First-principles data

Formula	Symmetry	System	Theory	Remark	Result	experiment
Li2TaNbO6	R3	-	DFT (PBE)	-	lattice parameter a 5.250 angstrom; unit-cell edge length c 14.47 angstrom; mass per unit volume 5.534 g/cm³; average nearest-neighbor distance 1.959 angstrom; shortest center-to-vertex distance in the Ta coordination polyhedron 1.912 angstrom; first-shell Ta bond distance (max.) 2.120 angstrom	-
HgCdSTe	R3m	-	DFT (PBE)	-	lattice parameter a 4.467 angstrom; unit-cell edge length c 21.87 angstrom; mass per unit volume 6.231 g/cm³; average nearest-neighbor distance 2.651 angstrom	-
Hf4Ti4CN7	Amm2	-	DFT (PBEsol)	-	lattice parameter a 4.377 angstrom; unit-cell parameter b 8.765 angstrom; unit-cell edge length c 8.767 angstrom; mass per unit volume 10.03 g/cm³; average nearest-neighbor distance 2.153 angstrom; shortest center-to-vertex distance in the Hf coordination polyhedron 2.161 angstrom	-
TaSiC2	P63mc	+1.5% uniaxial strain along [1-100]	DFT (PBE)	-	lattice parameter a 3.246 angstrom; unit-cell edge length c 11.10 angstrom; mass per unit volume 7.716 g/cm³; average nearest-neighbor distance 1.972 angstrom; shortest center-to-vertex distance in the Si coordination polyhedron 1.942 angstrom; first-shell Si bond distance (max.) 1.959 angstrom	-
Heusler VMn2Al	Fm-3m	-	DFT (PBE)	doubtful	lattice parameter a 5.811 angstrom; mass per unit volume 6.356 g/cm³; average nearest-neighbor distance 2.516 angstrom	a = 5.897 Å (L2_1 Heusler, polycrystal, 298 K, annealed, X-ray diffraction)
Ba3C	P63/mcm	+0.5% biaxial strain in the (0001) plane	DFT (PBE)	-	lattice parameter a 7.818 angstrom; unit-cell edge length c 7.369 angstrom; mass per unit volume 3.611 g/cm³; average nearest-neighbor distance 2.817 angstrom; shortest center-to-vertex distance in the Ba coordination polyhedron 2.817 angstrom; first-shell Ba bond distance (max.) 2.817 angstrom	-
AlGaTi2	Cmmm	-0.75% biaxial strain in the (100) plane	DFT (PBEsol)	-	lattice parameter a 5.598 angstrom; unit-cell parameter b 7.895 angstrom; unit-cell edge length c 2.778 angstrom; mass per unit volume 5.205 g/cm³; average nearest-neighbor distance 2.778 angstrom; shortest center-to-vertex distance in the Ga coordination polyhedron 2.778 angstrom	-
Zn3MgO4	P3m1	-	DFT (PBEsol)	-	lattice parameter a 3.250 angstrom; unit-cell edge length c 20.75 angstrom; mass per unit volume 4.977 g/cm³; average nearest-neighbor distance 1.973 angstrom; shortest center-to-vertex distance in the Mg coordination polyhedron 1.960 angstrom; first-shell Mg bond distance (max.) 1.984 angstrom	-
VNbCSi	R3m	-1.5% biaxial strain in the (0001) plane	DFT (PBE)	-	lattice parameter a 2.996 angstrom; unit-cell edge length c 19.75 angstrom; mass per unit volume 5.967 g/cm³; average nearest-neighbor distance 2.220 angstrom; shortest center-to-vertex distance in the Si coordination polyhedron 2.673 angstrom; first-shell Si bond distance (max.) 2.996 angstrom	-
Ni2GeSi	Pmc21	-	DFT (PBEsol)	-	lattice parameter a 3.387 angstrom; unit-cell parameter b 5.640 angstrom; unit-cell edge length c 5.223 angstrom; mass per unit volume 7.258 g/cm³; average nearest-neighbor distance 2.292 angstrom; shortest center-to-vertex distance in the Ge coordination polyhedron 2.316 angstrom	-
Eu3AsBr3	I4132	-	PBE+U	-	lattice parameter a 12.61 angstrom	-
NdLaH6	R-3m	-0.75% biaxial strain in the (0001) plane	DFT-LDA	-	lattice parameter a 3.761 angstrom; unit-cell edge length c 18.62 angstrom; mass per unit volume 6.316 g/cm³; average nearest-neighbor distance 2.278 angstrom; shortest center-to-vertex distance in the La coordination polyhedron 2.327 angstrom; first-shell La bond distance (max.) 2.361 angstrom	-
Ba2SbNbO6	P4/mmm	-	DFT (PBE)	-	lattice parameter a 4.248 angstrom; unit-cell edge length c 8.580 angstrom; mass per unit volume 6.277 g/cm³; average nearest-neighbor distance 2.249 angstrom	-
AlScGaInO6	Cm	-	DFT (PBE)	-	lattice parameter a 12.89 angstrom; unit-cell parameter b 3.225 angstrom; unit-cell edge length c 6.060 angstrom; mass per unit volume 4.777 g/cm³; average nearest-neighbor distance 1.912 angstrom; angle β between the conventional lattice vectors a and c 103.4 deg	-
Sn2Si3Ge5	I-4m2	-	DFT (PBEsol)	-	lattice parameter a 4.074 angstrom; unit-cell edge length c 28.82 angstrom; mass per unit volume 4.753 g/cm³; average nearest-neighbor distance 2.478 angstrom; shortest center-to-vertex distance in the Sn coordination polyhedron 2.588 angstrom; first-shell Sn bond distance (max.) 2.600 angstrom	-
GdNi9Si2	I41/amd	-	PBE+U	-	lattice parameter a 9.775 angstrom; unit-cell edge length c 6.170 angstrom	-
Ni4Ge8Si	I41/a	-	DFT (PBE)	-	lattice parameter a 14.20 angstrom; unit-cell edge length c 4.293 angstrom	-
Rh3Ir3HfAs4	Amm2	-2% biaxial strain in the (100) plane	DFT (PBE)	-	lattice parameter a 3.832 angstrom; unit-cell parameter b 7.168 angstrom; unit-cell edge length c 12.55 angstrom; mass per unit volume 13.13 g/cm³; average nearest-neighbor distance 2.454 angstrom; shortest center-to-vertex distance in the Ir coordination polyhedron 2.369 angstrom	-
MgSn5O6	P4mm	-0.8% biaxial strain in the (001) plane	r2SCAN+D3(BJ)	-	lattice parameter a 3.789 angstrom; unit-cell edge length c 14.32 angstrom; mass per unit volume 5.764 g/cm³; average nearest-neighbor distance 2.145 angstrom; shortest center-to-vertex distance in the O coordination polyhedron 1.953 angstrom; first-shell O bond distance (max.) 2.242 angstrom	-
SnSi7	Cm	-	DFT (PBEsol)	-	lattice parameter a 13.06 angstrom; unit-cell parameter b 3.933 angstrom; unit-cell edge length c 6.828 angstrom; mass per unit volume 3.032 g/cm³; average nearest-neighbor distance 2.371 angstrom; angle β between the conventional lattice vectors a and c 99.91 deg	-
Fe2HfBaSi2	P4mm	-	DFT (PBE)	-	lattice parameter a 3.961 angstrom; unit-cell edge length c 7.855 angstrom; mass per unit volume 6.517 g/cm³; average nearest-neighbor distance 2.535 angstrom; shortest center-to-vertex distance in the Fe coordination polyhedron 2.312 angstrom; first-shell Fe bond distance (max.) 2.801 angstrom	-
NiMnFe2B4	Pm	-	DFT (PBEsol)	-	lattice parameter a 3.981 angstrom; unit-cell parameter b 2.956 angstrom; unit-cell edge length c 5.307 angstrom; mass per unit volume 7.140 g/cm³; average nearest-neighbor distance 1.947 angstrom; angle β between the conventional lattice vectors a and c 90.36 deg	-
Al3Ga3Zr2	I-4m2	-	DFT (PBEsol)	-	lattice parameter a 3.969 angstrom; unit-cell edge length c 17.08 angstrom; mass per unit volume 5.833 g/cm³; average nearest-neighbor distance 2.809 angstrom; shortest center-to-vertex distance in the Al coordination polyhedron 2.807 angstrom; first-shell Al bond distance (max.) 3.012 angstrom	-
W2Ta5C7	R-3m	+0.75% biaxial strain in the (0001) plane	r2SCAN meta-GGA	-	lattice parameter a 3.160 angstrom; unit-cell edge length c 53.42 angstrom; mass per unit volume 14.63 g/cm³; average nearest-neighbor distance 2.211 angstrom; shortest center-to-vertex distance in the W coordination polyhedron 2.168 angstrom; first-shell W bond distance (max.) 2.236 angstrom	-